Calculated properties

compound, symmetry, theory, remark, enthalpy of mixing ΔH_mix from the Pmma end members NiCo2Si2 and NiRu2Si2 [meV atom⁻¹]
Co1 Ni2 Ru3 Si4, "P2/m, monoclinic", MACE-MPA-0 (machine-learned potential), doubtful: the cell and its end members may not have kept one structure, -0.739